transition-state theory on ωB97M-V//r2SCAN+rVV10 run on methylated amorphous SiO2 (a model of SiOCH), with 2.8 Si-CH3 and 1.4 OH per nm², carrying the product of O-H* + Ru(EtCp)2 → O-Ru(EtCp)* + EtCpH, reaction Ru(EtCp)* + H2 → RuH(EtCp)* + H* (with that H on an atom that held the fragment), 1.45 nm² slab cell, gas phase at 10 Pa (remark: not checked against measurements; one patch of a glass that a learned potential made; the precursor's own reaction is doubtful; the product can fall back, so it assumes a further step that takes 1 s; the slab may have a lower form) finished: log10 of the net rate per site in s⁻¹, ignoring competing reactions (150 °C) = -15.3, log10 of the net rate per site in s⁻¹, ignoring competing reactions (250 °C) = -14.3, log10 of the net rate per site in s⁻¹, ignoring competing reactions (350 °C) = -13.7, log10 of the net rate per site in s⁻¹, ignoring competing reactions (450 °C) = -13.2